Simulation summary

ordered PbHf0.5Ti0.5O3 (R3m) / DFT-PBEsol / electron effective mass m* 0.95 m_e
K2AgBi (Cmcm) / DFT-PBEsol / electron effective mass m* 0.16 m_e
PbSi5N8 (F-43m) / revPBE / electron effective mass m* 0.23 m_e
ordered InSe0.5S0.5 (P63mc) / PBEsol+D3 / electron effective mass m* 0.09 m_e
Sc2Al3BN6 (P3m1) / DFT-PBE (remark: doubtful) / electron effective mass m* 2.06 m_e
ordered MoS1.5Se0.5, free-standing 2D crystal, +1.5% uniaxial strain along the shortest lattice vector, other dimensions fixed / DFT-PBEsol / electron effective mass m* 0.47 m_e
ZnInAlO4 (Imma) / PBEsol+D3(BJ) / electron effective mass m* 0.25 m_e
Cd2ZnTe3 (Cm), uniaxial strain ∥ [001]: +1%, transverse dimensions constant / mBJ / electron effective mass m* 0.14 m_e
HfSnO4 (P21/m) / DFT-r2SCAN / electron effective mass m* 0.45 m_e
ordered Ge0.5Si0.5O2 (F-43m), at the lattice parameters of SnSiO4 / DFT (LDA) / electron effective mass m* 0.36 m_e
14H-SiC (P3m1), +0.75% biaxial strain in the (10-10) plane / DFT-PBE / electron effective mass m* 0.47 m_e [lab value: unstrained SiC (alpha, wurtzite, P63mc): electron mass 0.6 m_e (300 K)]
RbCdI3 (P63mc) / DFT-r2SCAN / electron effective mass m* 0.80 m_e
ordered LuGa0.5Al0.5O3 (R3) / DFT-PBEsol / electron effective mass m* 0.37 m_e
double perovskite Cs2NaYCl6 / optB88-vdW / electron effective mass m* 2.08 m_e
Si2GeO6 (C2) / WC / electron effective mass m* 0.55 m_e
SnZnO2 (P4mm) / revPBE+D3(BJ) (remark: doubtful) / electron effective mass m* 0.32 m_e
In2O3 (C2/m), +2% biaxial strain in the (100) plane / DFT-PBEsol / electron effective mass m* 0.15 m_e [lab value: unstrained In2O3 (Ia-3): electron mass 0.3 m_e (crystalline)]
ordered Mg0.5Cd0.5Sn0.5Ge0.5O3 (R3), biaxially strained by +3% in the (0001) plane, cell otherwise fixed / DFT-r2SCAN / electron effective mass m* 0.23 m_e
CdZn5O6 (Cm), biaxially strained by +2.4% in the (100) plane, cell otherwise fixed / DFT-PBE / electron effective mass m* 0.09 m_e
K5AgSe3 (P-62m) / PW91 / electron effective mass m* 0.27 m_e
In2PI (R3m) / PBE+D3(BJ) / electron effective mass m* 0.41 m_e
AlBN2 (P-6m2), pressurized to 4 GPa / DFT (LDA) / electron effective mass m* 0.50 m_e
BaCdMoWO8 (I-4) / DFT-r2SCAN / electron effective mass m* 0.93 m_e
Hf5S9Se (P3m1) / PBE+D3(BJ) / electron effective mass m* 0.54 m_e
ordered InGa0.5Al0.5Se3, free-standing 2D crystal / revPBE+D3(BJ) / electron effective mass m* 0.32 m_e
MgTiO3 (P4mm) / DFT-PBE (remark: doubtful) / electron effective mass m* 1.07 m_e
ordered W0.75Mo0.25Se2 (Pmm2) / rev-vdW-DF2 (remark: doubtful) / electron effective mass m* 0.74 m_e
ordered Ge1.5Si1.5N4 (Pm), biaxially strained by +1.5% in the (001) plane, cell otherwise fixed / DFT (LDA) / electron effective mass m* 0.41 m_e
PHF2 (P212121), biaxial ε∥ = -2%, (001) plane / r2SCAN+D3(BJ) (remark: doubtful) / electron effective mass m* 0.72 m_e
cubic SrZrO3 (Pm-3m) / optB88-vdW / electron effective mass m* 0.50 m_e
ZrGeO4 (Cmmm) / revPBE / electron effective mass m* 0.32 m_e
MgNb2O6 (P2/c) / revPBE / electron effective mass m* 4.37 m_e